gaseous Rh(iPr-amd)⁻, quartet, anion of: (N,N'-diisopropylacetamidinato)rhodium
functional: ωB97X-D3(BJ)
remark: a ground state's spin is unsure
distance from the Rh centre to the nearest ligand N atom: 2.261 Å
largest Rh–N separation between centre and ligand: 2.274 Å
N–Rh–N interatomic angle: 59 degrees